First-principles data

Within r2SCAN, MgRu6Si5 (space group Immm) is found to have an atomic volume of 12.6 Å3/atom.